zinc- and tantalum-codoped wurtzite AlN, with 33.3% and 16.7% of cation sites occupied, respectively, cell and ions relaxed to zero stress, single Al24Zn16Ta8N48 SQS cell / DFT-r2SCAN (remark: linear only in small strains) / longitudinal bulk acoustic wave velocity along the c axis, open circuit: 6.58 km/s
atomic carbon adsorbed on molybdenum (321) with carbon preadsorbed at 9.0 atoms/nm², slab cell with a surface area of 1.11 nm² / r2SCAN+rVV10//rev-vdW-DF2 (remark: the same calculation in rev-vdW-DF2 missed its lab check on clean surfaces; the surface itself rearranges; the layer rearranges into a higher form than its reference, and a lower one may exist; the search may have missed a lower arrangement of the layer; may include a further rebuilding of the surface) / E_f (vs. CH4(g), H2(g)): 1.70 eV / change in E_ads with respect to the pristine surface (positive = less strongly bound): 0.60 eV
a stack of amorphous HfO2 between W(110) electrodes with 6.2 more O per nm², interface 2 / DFT-PBEsol (remark: one small model of the interface; the same calculation in HSE06 failed its lab check on electron barriers) / metal/oxide valence band offset, EF − EV(oxide): 3.10 eV
gaseous methoxo(methyl)bis(methylcyclopentadienyl)hafnium (Hf(MeCp)2Me(OMe)), O atom (bonded to C and Hf), free molecule / r2SCAN+rVV10 / O–C bond length: 1.39 angstrom / O–Hf bond length: 1.93 angstrom
bare (0001) face of ruthenium, reaction SiH3(nBu) → SiH2(nBu)* + H* (SiH3(nBu) = butylsilane), lateral cell area 1.01 nm², under 10 Pa of gas / transition-state theory on r2SCAN+rVV10 (remark: this method missed its lab check on sticking probabilities; an upper limit; no saddle was found; other bonds change too) / log10 of the site-normalized net reaction rate in s⁻¹ at 150 °C, with competing channels neglected: 4.4 / log10 of the site-normalized net reaction rate in s⁻¹ at 250 °C, with competing channels neglected: 4.4 / log10 of the site-normalized net reaction rate in s⁻¹ at 350 °C, with competing channels neglected: 4.4 / log10 of the site-normalized net reaction rate in s⁻¹ at 450 °C, with competing channels neglected: 4.3
CaCuIn2 in Cmcm, orthorhombic, r2SCAN-optimized geometry with lattice parameters a < c < b / r2SCAN + spin-orbit coupling / specific Sharvin conductance, (001) plane: 0.344 ×10¹⁵ S/m² / specific Sharvin conductance, (100) plane: 0.418 ×10¹⁵ S/m² / specific Sharvin conductance, (010) plane: 0.331 ×10¹⁵ S/m² / specific Sharvin conductance, (110) plane: 0.418 ×10¹⁵ S/m² / specific Sharvin conductance, (101) plane: 0.409 ×10¹⁵ S/m² / specific Sharvin conductance, (011) plane: 0.360 ×10¹⁵ S/m²
gaseous AlH2(nPr), name: dihydrido(propyl)aluminium / CCSD(T)//ωB97X-D3(BJ) (remark: not checked against measurements) / adiabatic electron affinity EA_ad: 0.27 eV / vertical detachment energy (VDE) of the anion: 0.90 eV
Ti-terminated rock-salt TiN(111) / L12 Al3Sc(111) junction, bottom-up, matched 4:1 in-plane cells, ≤ 1.8% lattice strain, aligned close-packed directions / DFT-r2SCAN (remark: an idealized interface) / interlayer spacing (between the lower TiN and the upper Al3Sc): 2.31 Å / smallest nearest-neighbour N–Al separation between the lower TiN and upper Al3Sc crystals: 3.80 angstrom / smallest nearest-neighbour Ti–Al separation between the lower TiN and upper Al3Sc crystals: 2.81 angstrom / smallest nearest-neighbour Ti–Sc separation between the lower TiN and upper Al3Sc crystals: 3.00 angstrom
interstitial oxygen in amorphous indium gallium zinc oxide (In:Ga:Zn = 1:1:2), charge -2, as an oxide ion, with O bonded to Zn at 1.95 Å, Zn at 2.01 Å, Zn at 2.03 Å, Zn at 2.22 Å / DFT-r2SCAN (remark: a learned potential made the glass) / highest defect-mode frequency in the harmonic, fixed-host approximation: 492 cm^-1 / Bader charge on that O atom: -1.30 e
AlCl4* → AlCl3* + Cl* on the Al-terminated Al3Ta(110) surface / r2SCAN+rVV10//rev-vdW-DF2 (remark: the same calculation in rev-vdW-DF2 missed its lab check) / forward barrier Ea,fwd, referenced to the adsorbed reactant: 0.06 eV
gas-phase dissociative ionization e⁻ + c-C4H7F → C4H7 (SMILES [CH]1CCC1) + F⁺ + 2 e⁻, parent molecule: fluorocyclobutane / PBE0-D3(BJ)//ωB97X-D3(BJ) / 0 K thermochemical threshold energy: 22.25 eV
the aqueous conversion of [Pb(OH)(H2O)4]⁺ (roughly square pyramidal, singlet) to [Pb(OH)(H2O)3]⁺ (seesaw, singlet), balanced by liquid water / LC-ωPBE-D3(BJ)/SMD//B3LYP-D4 with no outer waters (remark: not checked against measurements) / standard free energy change ΔG° at 25 °C: -12.9 kJ/mol
interstitially incorporated C close to where the SiO2 film meets the 4H-SiC(11-20) substrate, 0.9 Å into the amorphous SiO2 from interface 1, bonded to 1 C + 1 O at charge +2, bonded to 1 O at charge -2 / DFT-HSE06 (remark: one site in one model; shallow levels aren't counted; includes a wider rearrangement of the stack; the defect moves or rebonds away from this site) / stable charge state at the VBM of 4H-SiC: 2 e / defect charge state with the Fermi level at the conduction band edge of 4H-SiC: 0.00 e
isolated neutral Be–Co diatomic system, in the lowest electronic state located / scalar-relativistic r2SCAN / HOMO eigenvalue at an interatomic distance of 0.1 Å: -3.44 eV / HOMO eigenvalue at an interatomic distance of 0.125 Å: -3.33 eV / HOMO eigenvalue at an interatomic distance of 0.15 Å: -3.26 eV / HOMO eigenvalue at an interatomic distance of 0.2 Å: -3.20 eV / HOMO eigenvalue at an interatomic distance of 0.25 Å: -3.18 eV / HOMO eigenvalue at an interatomic distance of 0.3 Å: -3.16 eV
one iridium atom on free-standing graphene with a six-atom hole (one ring) whose 6 rim atoms each carry one fluorine atom, activated state for permeation through the membrane / r2SCAN+rVV10 (remark: the highest hop lies on one face, not in the crossing) / out-of-plane distance from the center plane of the sheet: 1.76 angstrom / QB(Ir): 0.48 e / Ir magnetic moment (Hirshfeld): 0.58 μB / total spin moment of the cell: 1 μB / minimum Ir–C distance: 1.96 angstrom / minimum Ir–F distance: 2.08 angstrom
OH-covered a-Ta2O5 with 4.7 OH nm⁻², reaction O-Hf(C5H5)(NMe2)2* + H2O → O-Hf(C5H5)(NMe2)(OH)* + HNMe2 (co-reactant's ligand exchange; following O-H* + HfCp(NMe2)3 → O-Hf(C5H5)(NMe2)2* + HNMe2; the grafted Hf is bonded to one O of the surface), in-plane supercell area 1.27 nm² / rev-vdW-DF2//r2SCAN+rVV10 (remark: not checked against measurements; one patch of a glass that a learned potential made) / ΔE_ads before reaction (negative if bound): -0.68 eV / reaction energy from separated reactants to separated products, best site found: -0.95 eV
(101) face of alpha-cristobalite SiO2 carrying 4.9 hydroxyls per square nanometre as single silanols, C atom (in C2H4O; bonded to H, O and C, and to O of the surface) of reacted MeCHO (turned into C2H5O2 (with OH from the slab, on Si)), adsorption density 0.61 nm⁻² / PBEsol ΔSCF on r2SCAN+rVV10 geometries (remark: its lab check passed, but had no case like this; other products may be lower) / binding energy Eb of the carbon 1s level with respect to the vacuum level of the surface without adsorbates (calibrated to one measured line): 293.81 eV
gaseous MgEtCl⁻, doublet, anion of: chloro(ethyl)magnesium / ωB97X-D3(BJ) / center–ligand internuclear distance R(Mg–C): 2.150 angstrom / d(Mg–Cl): 2.323 angstrom / C-Mg-Cl bond angle: 117 deg
cubic boron phosphide, arsenic atom occupying a boron lattice site (As_B), q = +2 / DFT-r2SCAN / As off-centering distance d_off: 0.01 angstrom
substitutional Mo on the Zr site in amorphous Ni50Zr50, mean across local environments, one per site / PBEsol on r2SCAN geometries (remark: the same calculation in r2SCAN missed its lab check; a learned potential made the glass; only 1 site gave a value; sites were chosen for an easy hop of the host's atom) / vacancy-hop activation energy relative to Zr self-diffusion (migration barrier difference minus binding energy): 0.87 eV
cyclo-CCHCHCHCH adsorbed on the Al/Ir-terminated IrAl(110) surface / rev-vdW-DF2 / total net Bader charge summed over the adsorbate atoms: -0.69 e / work function change upon adsorption at one adsorbate per 1.02 nm²: -0.35 eV / highest-frequency harmonic mode of the adsorbate: 3131 cm^-1
amorphous multicomponent oxide with In, Ga and Zn cations in a mole ratio of 3:1:1, O atom (bonded to 2 In, 1 Ga and 1 Zn; 3.97 Å from the defect) at an O vacancy (charge 0; the missing O was bonded to 1 In and 2 Ga; nearest metals Ga at 1.6 Å, In at 1.7 Å, Ga at 2.4 Å, Zn at 2.6 Å and In at 3.4 Å) / DFT-r2SCAN (remark: such values missed their lab check; a learned potential made the glass; the sign means little, as η is near 1) / oxygen-17 quadrupolar coupling C_Q: -3.31 MHz / electric-field-gradient (EFG) asymmetry η: 0.94
parallel bilayer of PtSe2 on HfS2 in AbC CaB stacking, stacking notation starts at the bottom, capitals mark anions, common in-plane lattice imposed on the layers / optB86b-vdW (remark: not checked against measurements; sensitive to the choice of valence shells) / relative energy with respect to AbC AbC stacking: 82.63 meV per unit cell / interlayer distance between facing atomic planes: 3.606 angstrom
H-terminated Si(100)-(2×1), one H per surface dimer atom, reaction Si-H* + Hf(NMe2)4 → Si-NMe2* + HfH(NMe2)3 (Hf(NMe2)4 = tetrakis(dimethylamido)hafnium) at a full inhibitor layer of butylphosphonic acid (bound by BuPO3H2 + H* → PC4H10O3* + H2; 5.1 per nm²), lateral cell area 1.18 nm², under 10 Pa of gas / transition-state theory on HSE06-D3(BJ)//r2SCAN+rVV10 (remark: not checked against measurements; a surface atom is drawn up, over an unknown barrier; from a constrained structure, not a true saddle; other bonds change too; the final products' energy is unknown; with estimated vibrations) / log10 of the site-normalized net reaction rate in s⁻¹ at 150 °C, with competing channels neglected: -72.6 / log10 of the site-normalized net reaction rate in s⁻¹ at 250 °C, with competing channels neglected: -59.7 / log10 of the site-normalized net reaction rate in s⁻¹ at 350 °C, with competing channels neglected: -51.0